Computed values

At the DFT-r2SCAN level, NbAl2 [Cmmm, #65] shows a niobium 4d density of states at the Fermi energy per eV per niobium atom of 0.93 and an aluminum 3p density of states at the Fermi energy per eV per aluminum atom of 0.11.